Computed values

| Crystal | Space group | Functional | Result |
|---|---|---|---|
| UPu6O12 | R-3 | r2SCAN | unsigned on-site spin magnetic moment (U, w/ SOC) 0.98 Bohr magnetons; unsigned on-site spin magnetic moment (Pu, w/ SOC) 4.03 Bohr magnetons; total spin magnetic moment with spin-orbit coupling 29.04 μB per formula unit |
| TlAcFe2O6 | No. 44 | r2SCAN+U | unsigned on-site spin magnetic moment (Fe, w/ SOC) 3.88 Bohr magnetons |